Simulation summary

With HSE06 ΔSCF on r2SCAN geometries, we obtain for an O atom (neighbours Ga at 1.96 Å (which has 5 O), Ga at 1.97 Å (5 O), Ga at 2.01 Å (6 O); 2.62 Å from the defect) at interstitial H (charge -1; as H on metal; nearest metals Ga at 1.5 Å, Ga at 3.0 Å, Ga at 3.1 Å, Ga at 3.1 Å and Ga at 3.2 Å) in amorphous Ga2O3 (a-Ga2O3) (remark: not checked against measurements; a learned potential made the glass; usually not the lowest form at this charge; without the cell's charged background, about 0.2 eV higher per unit of positive charge) an O 1s core-level shift (CLS) from the mean O binding energy in the pristine film of -1.36 eV.
With LAK on r2SCAN geometries, we obtain for an O atom (bonded to 1 In and 2 Ga at 1.83 to 2.08 Å) in low-density amorphous InGaZnO4 (5.53 g/cm³) (defect-free, quenched sample 4) (remark: such values missed their lab check; a learned potential made the glass) a ¹⁷O NMR quadrupolar coupling parameter C_Q of 5.10 MHz.